{"compound": "Ag2GaSn", "space_group": "P4/mmm, No. 123", "method": "r²SCAN+SOC", "computed VBM–CBM gap [eV]": 0.00}
{"compound": "LaAgCdSb2", "space_group": "P3m1", "method": "r²SCAN", "wavenumber of the lowest-lying optical phonon at the Brillouin zone centre (negative if imaginary) [1/cm]": 42.58}